{"compound": "Ac4Ge3", "space_group": "I-43d", "method": "DFT (r2SCAN)", "atomic volume [Å³/atom]": 34}
{"compound": "GaCu2Ba2", "space_group": "R-3m", "method": "DFT (r2SCAN)", "formation energy from the elements [eV atom⁻¹]": -0.2}
{"compound": "AgCaSb", "space_group": "Pnma", "method": "DFT (r2SCAN)", "remark": "without LO-TO splitting", "highest optical phonon frequency at Γ [cm^-1]": 211}
{"compound": "SnGeF4", "space_group": "P21", "method": "the Bethe-Salpeter equation (on r²SCAN's bands)", "first bright exciton's total oscillator strength [per nm³]": 2.87, "exciton singlet–triplet splitting [meV]": 989.5, "oscillator strength of the first bright exciton along its strongest polarization direction [per nm³]": 8.6, "Eb^BSE (lowest singlet exciton) [eV]": 1.048, "first bright exciton energy above S1 [meV]": 0.000}
{"compound": "SnSc2P", "space_group": "R-3m", "method": "r²SCAN, from the optical spectrum", "ωp,intra [eV]": 3.63}
{"compound": "half-Heusler PtScSb", "method": "hybrid DFT (HSE06)", "calculated bandgap energy [eV]": 0.9}
{"compound": "NaK2BF6", "space_group": "Fm-3m", "method": "DFT (r2SCAN)", "net spin moment [μB per atom]": 0.0}
{"compound": "Ta3SbS4Cl2", "space_group": "C2/m", "method": "optB86b-vdW", "atomic volume [Å³/atom]": 21}
{"compound": "NeIr4P12", "space_group": "Im-3", "system": "element: Ne", "method": "PBEsol, harmonic", "Ne RMS thermal displacement per Cartesian direction at 298 K from PBEsol [Å]": 0.121}
{"compound": "Ni3MgCa2N3", "space_group": "P-62m", "method": "r²SCAN, at 300 K with vibrations", "phonon-corrected volume V at 300 K from the r2SCAN meta-GGA [Å³/atom]": 16.39}
{"compound": "Au2Cs2TeS", "space_group": "Pmm2", "method": "DFT (r2SCAN)", "calculated bandgap energy [eV]": 1.7}
{"compound": "Hf3CTe", "space_group": "Cmcm", "method": "DFT (r2SCAN)", "mass density [g/cm^3]": 12.38, "signed distance to the hull of all other phases (positive above) [meV per atom]": 51, "cohesive energy [eV atom⁻¹]": 6.56, "density of states at the Fermi energy [per eV per atom]": 0.26}